| Formula | Space group | Case | Functional | Zero phonon line (hole capture at charge 0) [eV] | Relaxation energy (hole capture at charge 0) [eV] | Mean phonon energy (hole capture at charge 0) [meV] | Lower bound on the Huang Rhys factor (hole capture at charge 0) | Classical barrier to nonradiative capture (hole capture at charge 0) [eV] | Emission peak if radiative (hole capture at charge 0) [eV] |
|---|---|---|---|---|---|---|---|---|---|
| ordered Mg0.5Zn0.5Se | P-4m2 | substitutional rhenium impurity at the magnesium site, atomically ordered alloy | DD-RSH-CAM | 1.73 | 0.46 | 24 | 19.4 | 0.86 | 1.27 |